compound; symmetry; method; electronic DOS in a window of about ±0.4 eV centered on the Fermi energy [states/eV per atom]
tetragonal NbWO₄; P-42₁m; GGA-PBE; 0.373
hexagonal HfZrN₂; P-6m2; optB88-vdW; 0.265